First-principles data

Crystal, Symmetry, Method, Maximum magnetic moment on an individual atom [μB], Saturation magnetisation μ_0M_s [T], Unsigned degree of spin polarisation at E_F [%], Energy of the lowest non-ferromagnetic order relative to the ferromagnetic state [meV per magnetic atom]
LaFe3, Cmcm, r2SCAN, 2.79, 0.00, 0.00, -5